Computed values

At the HSE06 level, the (100) facet of Ag5SrSe4 [Immm, orthorhombic] (thickness t = 4.2 Å) shows a density of states within about 0.2 eV of the Fermi level of 0.395 states/eV per atom. According to HISS, the (110) surface of Nb5Mo [P4/mmm] (4.6 Å film) (remark: doubtful) has a density of states within about 0.2 eV of the Fermi level of 0.884 states/eV per atom. At the rMS-RPBEl level, PdCo2Fe3 [P4/mmm, tetragonal] shows a density of states within about 0.2 eV of the Fermi level of 0.578 states/eV per atom, a spin polarisation near the Fermi level of -55.35 % and a largest spin moment on one atom of 3.006 μB. At the LDA level, ScCaSe2 [R-3m, rhombohedral] shows a density of states within about 0.2 eV of the Fermi level of 0.495 states/eV per atom and a mean Fermi velocity of 4.605 10⁵ m/s. According to TASK, the (101) facet of Cu6Sr2As5 [I4/mmm, tetragonal] (thickness t = 4.1 Å) has a density of states within about 0.2 eV of the Fermi level of 0.243 states/eV per atom. At the PBEsol level, a thin film exposing the (001) face of AuLa (slab thickness of about 9 Å) shows a density of states within about 0.2 eV of the Fermi level of 1.038 states/eV per atom. At the rMS-RPBEl level, ZnPtSrBa [R3m, rhombohedral] shows a density of states within about 0.2 eV of the Fermi level of 0.636 states/eV per atom. At the LDA level, the (100) facet of Hf2Si [I4/mcm, tetragonal] (thickness t = 9.8 Å) shows a density of states within about 0.2 eV of the Fermi level of 0.688 states/eV per atom.